First-principles data

| compound | symmetry | case | method | remark | result |
|---|---|---|---|---|---|
| tetragonal Ba$_2$SnBi$_2$ | P4/mbm, #127 | (100) facet, t$_{film}$ = 16.8 Å | r2SCAN | - | DOS near E$_F$ (about ±0.2 eV) 0.356 states/eV per atom |
| trigonal Sc$_2$Pd$_3$Al | P-3m1, #164 | (10-10) facet, t$_{film}$ = 7.8 Å | r2SCAN | - | DOS near E$_F$ (about ±0.2 eV) 0.616 states/eV per atom |
| monoclinic ordered Hf$_{0.5}$Ti$_{0.5}$Se$_{1.75}$Te$_{0.25}$ | Pm, #6 | 2D slab, 2 layers thick | r2SCAN | doubtful | work function φ 5.33 eV |
| Rb5Co2O4 | P-1 | - | GAM | - | maximum spin magnetic moment on a single atom 2.315 μB |
| MoRu2Si | P4/mmm | neutral Mo vacancy, 32-atom cell | r2SCAN+SOC | - | DOS near E$_F$ (about ±0.4 eV) 0.565 states/eV per atom |
| monoclinic ordered Cd$_{0.75}$Zn$_{0.25}$S$_{0.5}$Te$_{0.5}$ | Pm, #6 | neutral Zn monovacancy (VZn), supercell size: 32 atoms, reference: pure elements | HSE06 | doubtful: it includes the strain energy of another functional's geometry | ΔE$_f$ 3.70 eV |
| orthorhombic Ca$_2$AgGa$_6$Sn | C222, #21 | substitutional Ba impurity at the Ca site (BaCa), substitution level 1/6 | HSE06 | - | DOS near E$_F$ (about ±0.4 eV) 0.196 states/eV per atom |
| LaPdBi$_2$ | - | slab cut parallel to the (101) plane, ~8 Å thick, indexed on the ordered crystal's axes, outermost Bi replaced by Pb | PBEsol | - | work function φ 4.15 eV |
| monoclinic Hf$_2$TaS$_4$Se$_2$ | C2/m, #12 | - | vdW-DF-cx | - | DOS near E$_F$ (about ±0.2 eV) 0.338 states/eV per atom |
| orthorhombic ordered PbSe$_{0.25}$Te$_{0.75}$ | Pmmm, #47 | substitutional Ga impurity at the Pb site (GaPb) (site 2 of 3), substitution level 1/16 | HSE06 | doubtful | substitutional energy 1.03 eV |
| Pd$_4$Au$_5$ | - | slab cut parallel to the (100) plane, slab thickness ca. 8 Å, Miller indices {110} in the underlying cubic lattice, Ag substitution at the outermost Au positions | HSE12s+SOC | - | work function φ 4.67 eV |
| tetragonal MgAl$_2$GeN$_4$ | I-42m, #121 | (100) facet, t$_{film}$ = 9.0 Å | LDA | doubtful: it includes the strain energy of another functional's geometry | specific surface energy 3.81 J m-2 |
| hexagonal HfMoSi | P-62m, #189 | (10-10) facet, t$_{film}$ = 18.2 Å | HSEsol | doubtful: it includes the strain energy of another functional's geometry | specific surface energy 2.68 J m-2 |
| orthorhombic Ca$_2$MgTeS$_2$ | Immm, #71 | - | PBEsol | doubtful: the cell and its end members may not have kept one structure | alloy formation enthalpy from the Immm parent compounds Ca$_2$MgS$_3$ and Ca$_2$MgTe$_3$ 59.45 meV/atom |
| MoSi2-type Cr$_2$Al | - | substitutional Ir impurity at the Al site (IrAl), substitution level 1/9 | r2SCAN+rVV10 | - | DOS near E$_F$ (about ±0.4 eV) 0.788 states/eV per atom |
| monoclinic LaY$_2$Ni$_4$Zn$_2$ | C2/m, #12 | substitutional Sc impurity at the Y site (ScY), substitution level 1/8 | HSE06 | - | substitutional energy 0.04 eV |